Crystal  Symmetry  Case  Functional  Remark  Result
tetragonal MoNi2  I4/mmm, #139  (0 0 1) facet, d_slab = 21.5 Å  MACE-MPA-0 (machine-learned potential)  -  surface energy 2.4 J/m²
orthorhombic Ca2RhPdSn4  Amm2, #38  neutral antisite Sn on the Pd sublattice (Sn_Pd), 32-atom cell, μi = μi(pure element)  optB88-vdW  doubtful: it includes the strain energy of another functional's geometry  formation energy 2.1 eV
trigonal Th2N2Se  P-3m1, #164  (11-20) facet, d_slab = 6.0 Å  MACE-MPA-0 (machine-learned potential)  -  surface energy 1.1 J/m²
hexagonal V4N2PAs  P-6m2, #187  (11-20) facet, d_slab = 4.5 Å  PBEsol  -  surface energy 1.9 J/m²